Calculated properties

V_O + N near the interface of amorphous Al₂O₃ on beta-Ga₂O₃(2̄01), at a depth of 1.1 Å in amorphous Al₂O₃ from interface 1 by TASK (remark: one site in one model; the glass itself may hold the carrier; the same calculation in HSE06 missed its lab check) => transition level above valence band of β-Ga2O3 (+2/0) 0.77 eV